Simulation summary

Task: estimate the r²SCAN+rVV10 result for the band of the bend of OH bonded to Si (mixed with the motion of the slab's own bonds; the higher in wavenumber of 2 such; one mode per cell) at the reacting site before the step O-H* + SiCl4 → O-SiCl3* + HCl on amorphous SiO2 with 4.1 OH per nm² (1.5 nm² cell) (remark: such values missed their lab check in r2SCAN+rVV10; one small patch, and a learned potential made the glass; less sure, as it couples to atoms that were held).
Answer: harmonic vibrational frequency 868 1/cm